## NaPrTe2 (Fd-3m), vanadium atom occupying a Pr lattice site
r²SCAN+rVV10 with HSE06 band edges results
ZPL of the conduction-band-to-defect transition (initial charge state 0): 0.83 eV
relaxation energy for electron capture in charge state 0: 0.29 eV
avg. phonon energy (e⁻ capture at q = 0): 14 meV
Huang–Rhys factor (lower bound) for electron capture in the 0 charge state: 20.6
classical barrier for electron capture by multiphonon emission at a center of charge 0: 0.25 eV
free-to-bound emission peak (radiative electron capture, initial q = 0): 0.54 eV

## AuSbO3 (C2/m), Sb vacancy
r²SCAN with HSE06 band edges results
remark: further charges may be stable; The perfect crystal gains by a distortion that a defect or a carrier set off in another calculation, so it is probably unstable at 0 K, and these numbers are for the undistorted form
(−/2−) CTL above the VBM: 0.40 eV
(−/2−) CTL below the CBM: 0.12 eV